Computed values

At the DFT (LDA) level, K2CaC2O6 [R-3m] (ε_biax = -0.5% in the (0001) plane) shows an electron effective mass of 1.00 m_0.

At the PBE+D3 level, In2SeS [P-6m2] shows a hole effective mass (harmonic mean over directions) of 0.164 m_0.

According to DFT (LDA), SrHfPt2 [Amm2] has a crystallographic density Dx of 13.10 g/cm^3, a mean distance to the closest neighbouring atom of 2.755 Å, a lattice parameter a of 4.508 Å, a cell length b of 3.430 Å, a unit-cell parameter c of 10.76 Å and an average nearest-neighbor distance at the 5-coordinate Sr site of 2.925 Å.

According to DFT-PBE, MgZn3S2Te2 [P3m1] has a C13 of 29.28 GPa, a C33 of 92.73 GPa, a C44 of 19.98 GPa, a ν_VRH of 0.301, a polycrystalline longitudinal sound velocity of 4.292 km s⁻¹ and a vt (polycrystal) of 2.292 km s⁻¹.

According to CHGNet 0.3.0 (machine-learned potential), HfVO4 [I-4m2] has a lowest optical-branch frequency at the BZ center (negative for an imaginary mode) of -163.8 1/cm.

At the DFT-PBE level, Mn2FeCo [Pmmm] (ε_biax = +0.5% in the (001) plane) shows a net magnetic moment μ of 1.64 Bohr magnetons per atom.

According to rigid-ion Morse (force field), MgZnO2 [R-3m] (+1.5% biaxial strain in the (0001) plane, other dimensions held) (remark: without LO-TO splitting) has a highest phonon wavenumber at q = 0 (without LO–TO splitting) of 681 1/cm.

According to DFT-PBE, Ir3CuAl12 [Pmm2] (10 GPa) has an electronic DOS in a window of about ±0.4 eV centered on the Fermi energy of 0.247 states/eV per atom.

According to MACE-MPA-0+D3(BJ) (machine-learned potential), SnSiO4 [Cc] has an average volume per atom of 16.2 Å³ per atom.

According to SevenNet-l3i5+D3(BJ) (machine-learned potential), Sn2GeSiO8 [Cmmm] has a K0 of 216 GPa.

According to vdW-DF-C09, W2Se3Te [P-6m2] (ordered P3m1 structure with 9% unlike-atom pairs) (remark: doubtful: it includes the strain energy of another functional's geometry) has an energy difference ΔE with respect to the P3m1 arrangement having 6% dissimilar-atom pairs of 0.980 meV/atom.

At the MACE-MPA-0 (machine-learned potential) level, TaTi3Si3Ge [Pmm2] (ε_biax = -1.2% in the (001) plane) shows an energy relative to the unstrained structure of 1.985 meV/atom and an average of the two in-plane principal stresses (tension taken as positive) of -1.837 GPa.